- Mn3O2(PO4)2 (No. 2): r2SCAN meta-GGA density ρ 3.95 g/cm³, energy relative to the most stable decomposition products 64 meV atom⁻¹, atomization energy per atom 5.16 eV per atom